pseudomorphically strained Pt thin film on an adsorbate-free cubic TaN(100) substrate / rev-vdW-DF2 (remark: the same calculation in r2SCAN+rVV10 missed its lab check on wetting; the program warned about an electronic state; depends on the slab's thickness, as the crystal is unstable; includes a change of the substrate itself; a soft, vacancy-free slab, unlike the real crystal; the slab's layers can slide, which moves energies by 0.2 eV) / binding energy per atom of the first monolayer relative to free atoms (positive = bound): 5.91 eV
pseudomorphic palladium on iridium (100) / RPBE (remark: the same calculation in r2SCAN+rVV10 missed its lab check on wetting) / binding energy per atom of the first monolayer relative to free atoms (positive = bound): 3.62 eV / energy of the substrate-capped first monolayer relative to the uncapped overlayer, per film atom: 0.98 eV
pseudomorphic Ti on Al(110) / r2SCAN+rVV10 in VASP (remark: this method missed its lab check on wetting) / binding energy per atom of the first monolayer relative to free atoms (positive = bound): 4.56 eV / energy of the substrate-capped first monolayer relative to the uncapped overlayer, per film atom: -1.09 eV
Ni grown pseudomorphically on the clean TiC(100) surface / rev-vdW-DF2 (remark: the same calculation in r2SCAN+rVV10 missed its lab check on wetting; the program warned about an electronic state) / binding energy per atom of the first monolayer relative to free atoms (positive = bound): 4.18 eV
pseudomorphic palladium on copper (110) / r2SCAN+rVV10 (remark: this method missed its lab check on wetting) / binding energy per atom of the first monolayer relative to free atoms (positive = bound): 4.57 eV / energy of the substrate-capped first monolayer relative to the uncapped overlayer, per film atom: -0.05 eV
pseudomorphic Ni on TiN(111), with a full layer of O in the places of the next N / rev-vdW-DF2 (remark: the same calculation in r2SCAN+rVV10 missed its lab check on wetting; the program warned about an electronic state; an idealized termination) / binding energy per atom of the first monolayer relative to free atoms (positive = bound): 3.13 eV
pseudomorphic Co on Os(0001) / r2SCAN+rVV10 (remark: this method missed its lab check on wetting) / binding energy per atom of the first monolayer relative to free atoms (positive = bound): 4.96 eV / energy of the substrate-capped first monolayer relative to the uncapped overlayer, per film atom: 0.56 eV
pseudomorphic platinum on vanadium (100) / DFT (PBEsol) (remark: the same calculation in r2SCAN+rVV10 missed its lab check on wetting; the program warned about an electronic state) / binding energy per atom of the first monolayer relative to free atoms (positive = bound): 7.84 eV